DFT results

According to rev-vdW-DF2//r²SCAN+rVV10, the reaction O-[C6H11]* + HfCp(NMe2)3 → O-Hf(C5H5)(NMe2)2* + [C6H11]NMe2 (HfCp(NMe2)3 = (cyclopentadienyl)tris(dimethylamido)hafnium) at a full inhibitor layer of 3-hexyne (bound by hexyne + H* → C6H11*; 2.5 per nm²) on amorphous HfO₂ surface with an OH density of 6.7 nm⁻² (1.19 nm² supercell) (remark: not checked against measurements; one patch of a glass that a learned potential made) has a ΔE_rxn (separated reactants → adsorbed products) of -0.43 eV.
According to optB88-vdW//rev-vdW-DF2, the splitting of surface-bound HCl into adsorbed chlorine and hydrogen atoms on Co(0001) (remark: not checked against measurements) has an energy change of the surface reaction, each species adsorbed on its own of -1.77 eV.
According to rev-vdW-DF2//r²SCAN+rVV10, the reaction RuCp2 → C10H9Ru* + H* (by C-H scission; RuCp2 = bis(cyclopentadienyl)ruthenium) at a full inhibitor layer of pyridine (bound by pyridine → pyridine*; 2.5 per nm²), less one molecule per cell, on bare Ru(0001) (1.57 nm² cell) (remark: not checked against measurements) has a ΔE_rxn (separated reactants → adsorbed products) of -0.98 eV.
At the RPBE//rev-vdW-DF2 level, the AlH(CH₃)₂ + ScCl₃ → AlH(CH₃)₂Cl + ScCl₂ reaction with all species adsorbed on Al/Sc-terminated Al₃Sc(111) (remark: this method puts whole depositions too far uphill) shows an energy change of the surface reaction, each species adsorbed on its own of 0.68 eV.
At the r²SCAN+rVV10//rev-vdW-DF2 level, SiClF₂* decomposition to SiF₂* + Cl* on the Si termination of C49-TiSi₂(021) in the a < c < b cell setting (remark: not checked against measurements) shows an energy change of the surface reaction, each species adsorbed on its own of -0.51 eV.
According to optB88-vdW//rev-vdW-DF2, the reaction MoCp(CO)(NO)* → MoCp(NO)* + CO* on Mo(321) (remark: this method puts whole depositions too far uphill) has an energy change of the surface reaction, each species adsorbed on its own of 0.22 eV.
At the optB88-vdW//rev-vdW-DF2 level, the reaction cyclo[CH(SiCl3)CHCHCHCH]* → cyclo[CH(SiCl2)CHCHCHCH]* + Cl* on Si-terminated tetragonal MoSi2(112) (remark: not checked against measurements; the surface itself rearranges) shows an energy change of the surface reaction, each species adsorbed on its own of -0.94 eV.
According to RPBE//rev-vdW-DF2, bromine transfer from adsorbed SiH₂Br to the Si-terminated TiSi(210) surface (b < c < a setting) to form adsorbed SiH₂ (remark: not checked against measurements) has an energy change of the surface reaction, each species adsorbed on its own of -0.16 eV.
At the optB88-vdW//r²SCAN+rVV10 level, the reaction OH* + CF3COOH → O2CCF3* + H2O on methylated amorphous SiO2 (a model of SiOCH), with 2.8 Si-CH3 and 1.4 OH per nm² (1.45 nm² cell) (remark: not checked against measurements; one patch of a glass that a learned potential made; the slab may have a lower form) shows a ΔE_rxn (separated reactants → adsorbed products) of -0.49 eV, a reaction energy including product desorption, relative to the separated reactants of -0.07 eV and a ΔE_des (gaseous product) of 0.41 eV.
At the r²SCAN on r²SCAN+rVV10 geometries level, the reaction Mg-O + H2O → Mg-OH + H-O of one molecule with one Mg-O bond in non-crystalline CaMgSi₂O₆ (at one 2.1 Å bond picked for a low transition state, with the attacked Mg bonded to 4 O, and the leaving O to 1 Si, 1 Mg and 2 Ca at angles of 92°, 97° and 110° to the bond) (remark: the same calculation in r2SCAN+rVV10 missed its lab check on reaction energies; a learned potential made the glass; other bonds change too; the search is unsure in glasses with a metal; the molecule falls apart with next to no barrier; includes a lasting rearrangement of the glass) shows an energy of the product minus that of the free molecule plus the empty glass of -0.36 eV.
According to r²SCAN+rVV10, the reaction [C2H5S]* + Ru(tmm)(CO)3 → [C2H5S]Ru(tmm)(CO)2* + CO (Ru(tmm)(CO)3 = tricarbonyl(trimethylenemethane)ruthenium) at a full inhibitor layer of ethanethiol (bound by EtSH → C2H5S* + ½ H2; 5.0 per nm²) on bare TiN(100) (1.78 nm² cell) (remark: not checked against measurements; other bonds change too) has a ΔE_rxn (separated reactants → adsorbed products) of 1.00 eV and a reaction energy including product desorption, relative to the separated reactants of 0.82 eV.
According to RPBE//rev-vdW-DF2, aluminum–ligand bond scission Al(CH₃CH(CH₂)CH₃)Cl₂* → AlCl₂* + CH₃CH(CH₂)CH₃* on Al/Co-terminated CoAl(110) (remark: this method puts whole depositions too far uphill) has an energy change of the surface reaction, each species adsorbed on its own of -0.29 eV.
According to optB88-vdW//rev-vdW-DF2, CHNH₂* → CHNH* + H* on the Mo/N-terminated β-Mo₂N(001) surface (remark: not checked against measurements) has an energy change of the surface reaction, each species adsorbed on its own of -0.57 eV.
At the RPBE//rev-vdW-DF2 level, the reaction Mo(CH3NCH2)(N(CH3)2)3* → Mo(N(CH3)2)3* + CH3NCH2* on Si-terminated Mo3Si(110) (remark: this method puts whole depositions too far uphill) shows an energy change of the surface reaction, each species adsorbed on its own of -1.14 eV.
At the r²SCAN+rVV10//rev-vdW-DF2 level, the reaction CH2CHC(O)CHCHCHC* → CH2CHC(O)CHCCHC* + H* on Ni(111) (remark: not checked against measurements; close to its periodic image, so may depend on the cell's size) shows an energy change of the surface reaction, each species adsorbed on its own of 0.21 eV.
According to r²SCAN+rVV10, the reaction Si-CH3 + HCl → Si-Cl + CH4 of one molecule with one Si-CH3 bond in amorphous SiC:H with a hydrogen content of 42 at.% (simulation cell Si₄₀C₄₄H₆₀) (at a representative 1.89 Å Si–C bond, with the attacked Si coordinated by 4 C, and the leaving C by 3 H and 1 Si at 111°, 111° and 112° to that bond) (remark: this method missed its lab check on reaction energies; the glass is a bond-switching model) has an E(reacted glass) + E(gas-phase by-product) − E(pristine glass) − E(gas-phase reactant) of -1.28 eV.
According to RPBE//rev-vdW-DF2, the reaction Rh(Cp)* → Rh(cyclo[CCHCHCHCH])* + H* on Rh(111) (remark: this method puts whole depositions too far uphill) has an energy change of the surface reaction, each species adsorbed on its own of 0.65 eV.
At the r²SCAN+rVV10//rev-vdW-DF2 level, the reaction SiH2OC(CH3)(CHC(CH3)(O))* → SiHOC(CH3)(CHC(CH3)(O))* + H* on Co/Si-terminated CoSi(100) (remark: not checked against measurements; the slab's lower magnetic state isn't used) shows an energy change of the surface reaction, each species adsorbed on its own of 0.51 eV.
According to RPBE//rev-vdW-DF2, the Al(CH₃)₂ + NiCl₂ → Al(CH₃)₂Cl + NiCl reaction with all species adsorbed on Al/Ni-terminated NiAl(110) (remark: this method puts whole depositions too far uphill) has an energy change of the surface reaction, each species adsorbed on its own of 0.00 eV.
According to r²SCAN on r²SCAN+rVV10 geometries, the reaction In-O + HF → In-F + H-O of one molecule with one In-O bond in amorphous In2O3 (at one 2.3 Å bond picked as typical, with the attacked In bonded to 7 O, and the leaving O to 4 In at angles of 99°, 107° and 121° to the bond) (remark: the same calculation in r2SCAN+rVV10 missed its lab check on reaction energies; a learned potential made the glass; other bonds change too; the search is unsure in glasses with a metal; the molecule falls apart with no barrier) has an energy of the product minus that of the free molecule plus the empty glass of -0.11 eV.
According to r²SCAN+rVV10//rev-vdW-DF2, the reaction Ta(N(CH3)2)2* → Ta(N(CH3)2)* + N(CH3)2* on Al-terminated Al3Ta(110) (remark: this method puts whole depositions too far uphill) has an energy change of the surface reaction, each species adsorbed on its own of 0.34 eV.
At the RPBE//r²SCAN+rVV10 level, the reaction O-H* + Hf(NEtMe)4 → O-Hf(NEtMe)3* + HNEtMe (first ligand exchange) on Si(100)-(2×1), OH + H on every dimer, non-alternating (all OH on the same side of the dimer row) (1.18 nm² surface cell) (remark: not checked against measurements) shows an E_rxn (separated products vs. separated reactants) of -0.80 eV, a reaction energy from separated reactants to separated products, best site found of -0.81 eV, a reaction energy from separated reactants to adsorbed products, before desorption of -0.09 eV and a desorption energy of the volatile product of -0.71 eV.
At the rev-vdW-DF2//r²SCAN+rVV10 level, the reaction N-SiH2I* + N → N-SiHI* + NH (hydrogen abstraction by a radical; following N-H* + SiH2I2 → N-SiH2I* + HI; the grafted Si is bonded to one NH of the surface) on β-Si3N4(0001) with 6.0 NH2 and 6.0 NH per nm² (1.50 nm² cell) (remark: not checked against measurements) shows an energy of reaction ΔEr (reactants and products both separated) of 0.09 eV, a reaction energy from isolated reactants to adsorbed products (before desorption) of -0.14 eV and an energy of desorption of the volatile reaction product of 0.22 eV.
At the RPBE//r²SCAN+rVV10 level, the reaction Hf(NMe2)3* → Hf(NMe2)2* + NMe2* (further dissociation; following Hf(NMe2)4 → Hf(NMe2)3* + NMe2*; the grafted Hf is bonded to three O of the surface) on bare anatase TiO2(101) (1.16 nm² cell) (remark: not checked against measurements) shows a reaction energy (ΔE_rxn) of 0.38 eV.